Simulation summary

Task: estimate the r2SCAN+rVV10 with PBEsol's Born charges and ε∞ result for perovskite BaZrO<sub>3</sub> with 2 Al substituting for Zr and 1 O vacancy per 8 formula units (lowest-energy arrangement found, fully relaxed cell, space group Amm2, pseudocubic a ≤ b ≤ c, monodomain at 0 K, strain held fixed) (remark: this method missed its lab check; its symmetry isn't settled).
Answer: smallest principal value of the zero-frequency dielectric tensor 35.9, median eigenvalue of the static permittivity tensor ε<sub>s</sub> 36.1 and largest principal static dielectric constant 43.7

Q: What does r2SCAN+rVV10 give for a shorted MIM capacitor with a wurtzite Al<sub>0.67</sub>Sc<sub>0.33</sub>N(0001) dielectric and Mo(110) electrodes (8 cation planes thick, ordered alloy with zigzag chains of the rarer cation, bcc Mo strained to fit the film, single domain, with Y in place of all the outermost cations at its top interface, polarized away from the top interface, planes counted from the interface that the polarization points away from) (remark: not checked against measurements)?
A: The out-of-plane component of the cation–anion relative polar displacement for cation layer 1 is 1.24 Å, the out-of-plane component of the cation–anion relative polar displacement for cation layer 2 is 0.67 Å, the out-of-plane component of the cation–anion relative polar displacement for cation layer 3 is 0.55 Å, the out-of-plane component of the cation–anion relative polar displacement for cation layer 4 is 0.55 Å, the out-of-plane component of the cation–anion relative polar displacement for cation layer 5 is 0.56 Å and the out-of-plane component of the cation–anion relative polar displacement for cation layer 6 is 0.56 Å.

Task: estimate the r2SCAN result for a tungsten-for-hafnium substitution next to a tin-for-hafnium substitution in monoclinic HfO<sub>2</sub> (minimum-energy configuration at every charge state) (remark: not checked against measurements).
Answer: V<sub>rel</sub> (q = +2, E<sub>F</sub> = VBM) -3.7 Å^3, V<sub>rel</sub> (q = +2, E<sub>F</sub> = CBM) -1.9 Å^3, slope of defect formation energy vs. (001) biaxial tensile strain, charge state +2, Fermi level at VBM 185 meV/% and strain derivative of the defect formation energy under uniaxial tension along [100], charge state +2, Fermi level at the VBM 101 meV/%

Task: estimate the B3LYP-D4/C-PCM result for the second transition state in the aqueous oxidation of the Si-Si bond of SiF3-SiH3 (a cluster model of silicon) by H2O2 with F⁻ (3 further explicit waters, etchant at 1 mol/L, its parts already together, multistep oxidation; at this point: Si-O forms and 2 H transfers).
Answer: Si–Si distance to the leaving group 2.397 Å, imaginary frequency (absolute value) 526 cm-1, length of the forming Si–O bond 1.859 Å and attack angle relative to the bond to the leaving group 86 degrees